second transition state of the water-only wet etch step breaking the Si-N bond of the silicon nitride cluster Si(OH)$_3$-NHSi(NH$_2$)$_3$, 3 further explicit waters, in pure water, associative path; at this point: H transfer by B3LYP-D4/C-PCM → length of the Si–N bond to the leaving group 1.970 angstrom, unsigned wavenumber of the imaginary mode 995 cm^-1
first intermediate in the aqueous cleavage of the Si-N bond of Si(NHSiH3)(OH)2-NHSiH3 (a cluster model of silicon nitride) by F⁻ with NH4⁺, 3 further explicit waters, etchant at 1 mol/L, its parts already together, associative path; at this point: adduct by B3LYP-D4/C-PCM → length of the Si–N bond to the leaving group 1.737 angstrom, d(Si–F) of the new bond 1.830 angstrom, new bond–leaving group bond angle 87 degrees
first intermediate along the reaction coordinate for breaking the Si-N bond of SiF$_3$-NHSiH$_3$ (a cluster representing silicon nitride) with OH⁻ in aqueous medium, 4 further explicit waters, etchant at 1 mol/L, associative path; at this point: adduct by B3LYP-D4/C-PCM → length of the Si–N bond to the leaving group 1.744 angstrom, d(Si–O) of the new bond 1.671 angstrom, new bond–leaving group bond angle 124 degrees
the transition state of the gas-phase ligand exchange V(N(CH3)2)4 + Si2H6 → VH(N(CH3)2)3 + CH3N(CH3)SiH2SiH3, doublet path by ωB97X-D3(BJ) → d(Si–N) of the forming bond 1.93 angstrom, Mayer bond order of the forming Si-N bond 0.62
the second intermediate in the aqueous cleavage of the Si-N bond of Si(OH)3-NHSiH3 (a cluster model of silicon nitride) by OH⁻, 1 further explicit water, etchant at 1 mol/L, associative path; at this point: adduct by B3LYP-D4/C-PCM → length of the Si–N bond to the leaving group 2.098 angstrom
intermediate in the aqueous cleavage of the Si-N bond of SiF3-NHSiH3 (a cluster model of silicon nitride) by acid hydrolysis with H3O⁺, no further explicit waters, etchant at 1 mol/L, associative path; at this point: adduct by B3LYP-D4/C-PCM → length of the Si–N bond to the leaving group 1.882 angstrom, d(Si–O) of the new bond 1.868 angstrom, new bond–leaving group bond angle 177 degrees
second intermediate in the aqueous cleavage of the Si-N bond of Si(NH2)F2-N(SiH3)2 (a cluster model of silicon nitride) by two HF, 3 further explicit waters, etchant at 1 mol/L, its parts already together, associative path; at this point: adduct by B3LYP-D4/C-PCM → length of the Si–N bond to the leaving group 1.813 angstrom
transition state 2 of the aqueous-phase SiF$_3$-NHCH$_3$ + H$_3$PO$_4$ reaction (Si–N scission, cluster model of SiCN), 3 further explicit waters, etchant at 1 mol/L, associative path; at this point: 2 H transfers by B3LYP-D4/C-PCM → length of the Si–N bond to the leaving group 1.736 angstrom, unsigned wavenumber of the imaginary mode 521 cm^-1
first-formed intermediate of the aqueous etch step in which H2O, with the help of NH$_3$, breaks the Si-N bond of Si(NHSiH$_3$)(OH)$_2$-NHSiH$_3$ (a cluster representing silicon nitride), 3 further explicit waters, etchant at 1 mol/L, associative path; at this point: adduct by B3LYP-D4/C-PCM → length of the Si–N bond to the leaving group 1.774 angstrom
reaction of SiHCl$_3$ with (CH$_3$)$_3$CNH$_2$ to form SiHCl$_2$NHC(CH$_3$)$_3$ and HCl in the gas phase by ωB97X-D3(BJ) → new Si–N bond length in the first product 1.69 angstrom, BO_Mayer(Si–N) of the new bond in product 1 1.25, Hirshfeld atomic charge of silicon in product 1 0.37 e, newly formed H–Cl bond distance in product 2 1.28 angstrom, Mayer bond order of the new H-Cl bond in the second product 0.99
fifth transition state in the aqueous cleavage of the Si-N bond of SiCl(OH)2-NHSiH3 (a cluster model of nitride with leftover Cl) by HF with H3PO4, 3 further explicit waters, etchant at 1 mol/L, its parts already together, associative path; at this point: Si-N breaks by B3LYP-D4/C-PCM → length of the Si–N bond to the leaving group 2.929 angstrom, unsigned wavenumber of the imaginary mode 55 cm^-1
the first intermediate in the aqueous cleavage of the Si-N bond of SiF3-NHSi(NH2)3 (a cluster model of silicon nitride) by F⁻, 3 further explicit waters, etchant at 1 mol/L, associative path; at this point: adduct by B3LYP-D4/C-PCM → length of the Si–N bond to the leaving group 1.710 angstrom